## Fe2Co3Pt3 [Fmmm]
DFT-LDA results
remark: doubtful: it includes the strain energy of another functional's geometry
ΔHf: -0.07 eV/atom